{"compound": "ilmenite NaSbO3", "space_group": "R-3", "method": "CHGNet 0.3.0 (machine-learned potential)", "B0 [GPa]": 62}